First-principles data

According to r2SCAN+U, triclinic CrBaP$_{2}$O$_{7}$ (010) [P$\bar{1}$, No. 2] (top layer 2 O, then Cr) has a surface energy of 0.25 J/m².
At the r2SCAN+rVV10 level, a self-trapped electron in rhombohedral BiI3 [R-3] shows a trapping energy of 0.33 eV, a level below conduction band of 1.02 eV, a distortion energy of 0.69 eV and a hopping barrier of 0.09 eV.
According to r2SCAN+U, the (110) surface of Cr(BF4)2 [C2/c] (ending in F over 3 F, from the bulk band edges) has an ionization potential of 7.50 eV.
According to r2SCAN, a neutral vacancy on the Ge sublattice (V$_\text{Ge}$) in tetragonal tungsten digermanide (WGe$_{2}$) [I4/mmm, No. 139] (Ge-rich conditions) has a defect formation energy of 0.94 eV.
At the r2SCAN+U level, thortveitite-type manganese pyroarsenate (110) (top layer 2 O, then Mn) shows a surface energy of 0.57 J/m².
At the r2SCAN+rVV10 with HSE06 band edges level, Sn on In's site in ZnInGeAs3 [Cm] shows a transition level above valence band (+1/0) of 0.30 eV and a transition level below conduction band (+1/0) of 0.00 eV.
According to r2SCAN with HSE06 band edges, Sb replacing Te (Sb$_\text{Te}$) in monoclinic sodium ditellurite (Na$_{2}$Te$_{2}$O$_{5}$) [C2/c, No. 15] (8f site at (0.19, 0.41, 0.45)) has a unpaired electrons (charge +1) of 0.00, a unpaired electrons (charge 0) of 1 and a unpaired electrons (charge -1) of 0.00.
According to r2SCAN, orthorhombic IrTa (100) [Pmma, No. 51] (top layer IrTa, then IrTa) has a work function of 4.41 eV.